Simulation summary

| crystal | symmetry | functional | result |
|---|---|---|---|
| FrRb₂SiF₇ | No. 127 | DFT (r2SCAN) | mean Bader charge (Fr) 0.95 e; mean Bader charge (Rb) 0.92 e; mean Bader charge (Si) 3.41 e; mean Bader charge (F) -0.88 e |
| Cs₅NpS₆ | No. 12 | r²SCAN+rVV10 | mean Bader charge (Cs) 0.79 e; mean Bader charge (Np) 2.02 e; mean Bader charge (S) -1.00 e |
| Y2WO4(TeO3)2 | C2/c | DFT (r2SCAN) | mean Bader charge (Y) 2.33 e; mean Bader charge (W) 3.07 e; mean Bader charge (Te) 2.39 e; mean Bader charge (O) -1.25 e |
| half-Heusler ZrNiBi | - | DFT (r2SCAN) | mean Bader charge (Zr) 1.44 e; mean Bader charge (Ni) -0.81 e; mean Bader charge (Bi) -0.63 e |
| Ti₅Ga₁₁ | No. 99 | DFT (r2SCAN) | mean Bader charge (Ti) 1.07 e; mean Bader charge (Ga) -0.49 e |
| (CNS₃Br)(AsF₆) | No. 2 | r²SCAN+rVV10 | mean Bader charge (C) 0.61 e; mean Bader charge (As) 3.26 e; mean Bader charge (N) -1.37 e; mean Bader charge (S) 0.51 e; mean Bader charge (Br) 0.20 e; mean Bader charge (F) -0.70 e |
| CsNpO4 | P4/mmm | DFT (r2SCAN) | mean Bader charge (Cs) 0.92 e; mean Bader charge (Np) 2.97 e; mean Bader charge (O) -0.97 e |
| Hf₃TaC₄ | No. 166 | DFT (r2SCAN) | mean Bader charge (Hf) 2.06 e; mean Bader charge (Ta) 2.05 e; mean Bader charge (C) -2.05 e |
| NiRh₅Ga₄ | No. 123 | DFT (r2SCAN) | mean Bader charge (Ni) 0.27 e; mean Bader charge (Rh) -0.60 e; mean Bader charge (Ga) 0.68 e |
| BiIn2GaSe6 | C2/c | r²SCAN+rVV10 | mean Bader charge (Bi) 1.18 e; mean Bader charge (In) 1.17 e; mean Bader charge (Ga) 1.05 e; mean Bader charge (Se) -0.76 e |
| PbPuF6 | R-3m | r²SCAN+U | mean Bader charge (Pb) 1.69 e; mean Bader charge (Pu) 2.77 e; mean Bader charge (F) -0.74 e |
| ScCrRu₄Ga₂ | No. 123 | DFT (r2SCAN) | mean Bader charge (Sc) 1.51 e; mean Bader charge (Cr) 0.88 e; mean Bader charge (Ru) -0.75 e; mean Bader charge (Ga) 0.30 e |
| CaBiFeO₅ | No. 14 | r²SCAN+U | mean Bader charge (Ca) 1.64 e; mean Bader charge (Bi) 2.57 e; mean Bader charge (Fe) 1.87 e; mean Bader charge (O) -1.21 e |
| TiTaGeC | No. 187 | DFT (r2SCAN) | mean Bader charge (Ti) 1.53 e; mean Bader charge (Ta) 1.45 e; mean Bader charge (Ge) -0.97 e; mean Bader charge (C) -2.01 e |
| Na₂AuInCl₆ | No. 1 | r²SCAN+rVV10 | mean Bader charge (Na) 0.89 e; mean Bader charge (Au) 0.36 e; mean Bader charge (In) 1.73 e; mean Bader charge (Cl) -0.64 e |
| Ni(VO)2(PO4)2·4H2O | I4/m | r²SCAN+U | mean Bader charge (Ni) 1.44 e; mean Bader charge (V) 2.18 e; mean Bader charge (H) 0.64 e; mean Bader charge (P) 3.89 e; mean Bader charge (O) -1.33 e |
| SrIrPt | Imma | DFT (r2SCAN) | mean Bader charge (Sr) 1.35 e; mean Bader charge (Ir) -0.63 e; mean Bader charge (Pt) -0.72 e |
| MgAu2 | Cmcm | DFT (r2SCAN) | mean Bader charge (Mg) 1.63 e; mean Bader charge (Au) -0.82 e |
| SrIrIn2Ga2 | Pmma | DFT (r2SCAN) | mean Bader charge (Sr) 1.33 e; mean Bader charge (Ir) -1.48 e; mean Bader charge (In) -0.06 e; mean Bader charge (Ga) 0.14 e |
| Sc2Mg | C2/m | DFT (r2SCAN) | mean Bader charge (Mg) -0.14 e |
| CsInTe₂ | No. 15 | r²SCAN+rVV10 | mean Bader charge (Cs) 0.79 e; mean Bader charge (In) 0.83 e; mean Bader charge (Te) -0.81 e |
| Rb2BeAsH | P21/m | r²SCAN+rVV10 | mean Bader charge (Rb) 0.74 e; mean Bader charge (Be) 1.54 e; mean Bader charge (As) -2.17 e; mean Bader charge (H) -0.86 e |
| YAg(SO₄)₂ | No. 148 | DFT (r2SCAN) | mean Bader charge (Ag) 0.81 e; mean Bader charge (Y) 2.39 e; mean Bader charge (S) 4.08 e; mean Bader charge (O) -1.42 e |
| MnV4S8 | C2/m | DFT (r2SCAN) | mean Bader charge (Mn) 1.29 e; mean Bader charge (V) 1.55 e; mean Bader charge (S) -0.93 e |
| La2NS | R-3m | DFT (r2SCAN) | mean Bader charge (La) 1.66 e; mean Bader charge (N) -1.87 e; mean Bader charge (S) -1.44 e |
| CsBi₂CuS₄ | No. 36 | r²SCAN+rVV10 | mean Bader charge (Cs) 0.80 e; mean Bader charge (Bi) 1.35 e; mean Bader charge (Cu) 0.48 e; mean Bader charge (S) -1.00 e |
| PdCu2Zn2 | Immm | DFT (r2SCAN) | mean Bader charge (Pd) -0.44 e; mean Bader charge (Cu) -0.04 e; mean Bader charge (Zn) 0.26 e |
| RbAgBe₂F₆ | No. 15 | DFT (r2SCAN) | mean Bader charge (Rb) 0.91 e; mean Bader charge (Ag) 0.81 e; mean Bader charge (Be) 1.78 e; mean Bader charge (F) -0.88 e |
| Y₆As₂P₃Se | No. 12 | DFT (r2SCAN) | mean Bader charge (Y) 1.83 e; mean Bader charge (As) -1.85 e; mean Bader charge (P) -1.94 e; mean Bader charge (Se) -1.48 e |
| Rb₄K₂SbAs | No. 187 | r²SCAN+rVV10 | mean Bader charge (Rb) 0.67 e; mean Bader charge (K) 0.69 e; mean Bader charge (Sb) -2.03 e; mean Bader charge (As) -2.04 e |
| C₁₂H₈N₂O₆S | No. 31 | r²SCAN+rVV10 | mean Bader charge (C) 0.02 e; mean Bader charge (H) 0.13 e; mean Bader charge (O) -0.79 e; mean Bader charge (N) 0.38 e; mean Bader charge (S) 2.67 e |
| Ag₆GaAl₅ | No. 12 | DFT (r2SCAN) | mean Bader charge (Ag) -0.62 e; mean Bader charge (Ga) -0.19 e; mean Bader charge (Al) 0.78 e |